Calculated properties

## C14H13BN6ORuS in P-1
r²SCAN+rVV10 results
distance to the next valence band: 0.20 eV

## Si2C2H3Cl5 in P-1
r²SCAN+rVV10 results
distance to the next valence band: 0.78 eV

## MgCu2SiSe3S in Cm
DFT-r2SCAN results
distance to the next valence band: 0.00 eV

## SnK2GeBr6 in R3
r²SCAN+rVV10 results
distance to the next valence band: 1.94 eV

## ZrNa2Cs2Te4 in C222
r²SCAN+rVV10 results
distance to the next valence band: 0.60 eV

## Pt4ZrHf2Sb4 in I-42m
DFT-r2SCAN results
distance to the next valence band: 0.01 eV

## α-cesium tetraiodocadmate in P2_1/m
r²SCAN+rVV10 results
distance to the next valence band: 0.02 eV

## C11H12O2S2 in P21
r²SCAN+rVV10 results
distance to the next valence band: 0.00 eV

## LuTlSe2 in R-3m
r²SCAN+rVV10 results
distance to the next valence band: 0.95 eV

## BSeF in C2/m
r²SCAN+rVV10 results
distance to the next valence band: 0.35 eV

## GeNb2O6 in Cc
DFT-r2SCAN results
distance to the next valence band: 0.76 eV

## ScAuGeS3 in Cmcm
DFT-r2SCAN results
distance to the next valence band: 0.61 eV

## In2AgSbTe2 in Cmc2_1
r²SCAN+rVV10 results
distance to the next valence band: 0.12 eV

## Cd3Al2Si3O12 in Ia-3d
DFT-r2SCAN results
distance to the next valence band: 0.00 eV

## NaKB12H12 in P1
DFT-r2SCAN results
distance to the next valence band: 0.01 eV

## AlSr3Na3P4 in P6_3mc
r²SCAN+rVV10 results
distance to the next valence band: 0.11 eV

## HfSrGe2O7 in C2
DFT-r2SCAN results
distance to the next valence band: 0.17 eV

## Sr3AsBrCl2 in P4/mmm
r²SCAN+rVV10 results
distance to the next valence band: 0.00 eV

## SrTlPS4 in Pnma
r²SCAN+rVV10 results
distance to the next valence band: 0.00 eV

## MoSc6O12 in R-3
DFT-r2SCAN results
distance to the next valence band: 0.12 eV

## C6H6Br3N in P2_1/m
r²SCAN+rVV10 results
distance to the next valence band: 0.32 eV

## Na5P3O10·6H2O in P-1
r²SCAN+rVV10 results
distance to the next valence band: 0.00 eV

## Rb6O2Se in P31m
r²SCAN+rVV10 results
distance to the next valence band: 0.00 eV

## AlSCl in C2/m
r²SCAN+rVV10 results
distance to the next valence band: 0.25 eV

## LaSO4Cl in P2_1/c
DFT-r2SCAN results
distance to the next valence band: 0.00 eV

## ZnBa2P2 in Ibam
r²SCAN+rVV10 results
distance to the next valence band: 0.02 eV

## CdPmTlCl6 in P-31c
r²SCAN+rVV10 results
distance to the next valence band: 0.33 eV

## Ga2(SeO4)3 in R-3
DFT-r2SCAN results
distance to the next valence band: 0.00 eV

## Pb2As2O7 in C2/m
DFT-r2SCAN results
distance to the next valence band: 0.89 eV

## MoCa2SrN4 in Pbca
DFT-r2SCAN results
distance to the next valence band: 0.00 eV

## NbAgTl2S4 in Fddd
r²SCAN+rVV10 results
distance to the next valence band: 0.00 eV

## MgCeTl2Se4 in P2/m
r²SCAN+rVV10 results
distance to the next valence band: 0.48 eV